Computed values

## Cu2SnS3 (space group Cc), (010) surface, 11.6 Å film
HSEsol results
remark: doubtful: the cells may differ in a second way, such as a distortion that only some of them made, so their differences needn't come from the stated change
calculated minimum direct band gap: 0.364 eV

## RuGe (space group Pm-3m), (110) surface, 17.2 Å film
r2SCAN results
remark: doubtful: it includes the strain energy of another functional's geometry
γ_surf: 1.40 J/m2

## Cu3Au-type TiZn3(111), 8.9 Å film
RPBE results
remark: doubtful: it includes the strain energy of another functional's geometry
γ_surf: 1.56 J/m2

## LiPt7 (space group Fm-3m), Ni substituting for Pt (next to 2 Li and 10 Pt), 1 in 28
vdW-DF-C09 results
N(E) within ~0.4 eV of EF: 0.994 states/eV per atom

## Co2 Pt1 Si6(001) (space group Immm, no. 71), 5.8 Å film
vdW-DF-cx results
remark: doubtful
N(E) within ~0.2 eV of EF: 0.418 states/eV per atom

## Cd8Zn4SeS7Te4 (space group P1)
r2SCAN results
atomic volume: 26.6 A^3/atom

## beta-tin Si, point defect H_i⁰, 32-atom cell, from the pure elements
PBE+D3(BJ) results
remark: doubtful: it includes the strain energy of another functional's geometry
E_form: 0.70 eV

## NiFe (space group P-6m2), (11-20) surface, 5.0 Å film
PBE results
N(E) within ~0.2 eV of EF: 1.040 states/eV per atom
spin polarization near EF: -63.80 %
maximum local spin moment: 2.968 μ_B

## Bi1 Ge1 Sb1 Te4 (space group R3m, no. 160), nanosheet, 2 layers
LDA results
remark: doubtful
EA: 4.40 eV

## Co1 Cu4(100) (space group C2/m, no. 12), 3.6 Å film
PBEsol results
N(E) within ~0.2 eV of EF: 0.851 states/eV per atom
spin polarization near EF: -61.93 %
maximum local spin moment: 1.793 μ_B

## Al1 B1 P2 (space group R3m, no. 160), point defect Li_i⁰, 28-atom cell, from the pure elements
AM05 results
remark: doubtful: it includes the strain energy of another functional's geometry
E_form: 0.44 eV

## W2Mo2SeS3Te4, sheet
revPBE results
remark: doubtful: it includes the strain energy of another functional's geometry
ΔE_mix vs. isostructural 2D WMoS2Te2 and 2D WMoSe2Te2: -1.836 meV per atom

## As1 Cl1 Fe2 (space group P4mm, no. 99), nanosheet, 1 layer
LDA results
N(E) within ~0.2 eV of EF: 0.457 states/eV per atom
spin polarization near EF: 48.46 %
maximum local spin moment: 2.331 μ_B

## delafossite CuInO2 (space group R-3m), (10-10) surface, 6.8 Å film
PBE results
work function: 5.61 eV

## As1 Co4 S4 Sb3 (space group R3, no. 146)
MS2 results
remark: doubtful: it includes the strain energy of another functional's geometry
E_form: -0.50 eV/atom

## BaSrTi2O6 (space group R3m)
SevenNet-0+D3(BJ) (machine-learned potential) results
Γ-point frequency of the computational cell's topmost phonon branch: 786.5 cm⁻¹